At the HISS level, a (110)-oriented AlZnCuPd surface (P4mm, tetragonal) (6.4-Å-thick slab) (remark: doubtful: it includes the strain energy of another functional's geometry) shows a surface energy of 1.3 J/m².
At the PET-MAD-S 1.6+D3(BJ) (machine-learned potential) level, a (100)-oriented Sr2OPo surface (P4/nmm, tetragonal) (9.6-Å-thick slab) shows a surface energy of 0.8 J/m².
At the HISS level, the (10-10) surface of Sc3NiAl3Si2 (P-62m) (11.3 Å film) shows a density of states within about 0.2 eV of the Fermi level of 0.197 states/eV per atom.
At the DFT-HSE06 level, Ir-site Te (TeIr) in arsenopyrite-type iridium pernitride (1 out of 16) (remark: doubtful: a hybrid seldom loses a moment, so this one has probably kept a false state from its start) shows a calculated widest gap near the Fermi level of 0.703 eV, a calculated gap between filled and empty levels of 0.000 eV, a net spin moment of the cell of 0.000 μB and a largest spin moment on one atom of 0.000 μB.
According to HSE06+D3, a sheet of yttrium iodide (R-3, rhombohedral) (1L) has a cleavage energy of 0.1 J/m².
At the DFT-r2SCAN level, Au-site Lu (LuAu) in L12 Cu3Au (Pm-3m, cubic) (1 out of 8) (remark: doubtful) shows a substitution energy of 0.0 eV.
At the DFT-PBEsol level, strontium hydride iodide (P4/nmm, tetragonal) shows a calculated widest gap near the Fermi level of 3.224 eV and a calculated gap between filled and empty levels of 3.224 eV.
At the DFT-r2SCAN level, a (100)-oriented AlBAs2 surface (P-4m2, tetragonal) (5.5-Å-thick slab) (remark: doubtful) shows a work function of 5.1 eV.
According to DFT-r2SCAN, VPbAsO6 (P312, trigonal) has a volume of 13 Å³ per atom.
At the DFT-r2SCAN level, a (10-10)-oriented Au3Sc4Ge surface (R-3m, rhombohedral) (6.8-Å-thick slab) shows a mean distance to the nearest neighbour of 2.755 Å, a distance between the film's outermost nuclei of 5.511 Å and a shortest distance between two atoms of 2.693 Å.
According to HSEsol, PtVB (Cmcm, orthorhombic) has a calculated band gap of 0.0 eV.
At the DFT-HSE06 level, a (110)-oriented In2GeSTe2 surface (I4mm, tetragonal) (11.8-Å-thick slab) (remark: doubtful) shows a density of states within about 0.2 eV of the Fermi level of 0.225 states/eV per atom.
According to DFT-PBEsol, Hf-site Zr (ZrHf) in TiHfGe (P31m, trigonal) (1 out of 9) has a density of states within about 0.4 eV of the Fermi level of 0.657 states/eV per atom.
At the DFT (LDA) level, Y2Co4Si3P (P4mm) shows a density of states within about 0.4 eV of the Fermi level of 0.663 states/eV per atom and a largest spin moment on one atom of 0.180 μB.
According to DFT-r2SCAN, a (100)-oriented scandium(III) telluride surface (Fddd, orthorhombic) (6.1-Å-thick slab) has an ionization potential of 4.9 eV.
According to DFT-r2SCAN, ReSi11N16 (P1, triclinic) has a largest spin moment on one atom of 0.481 μB.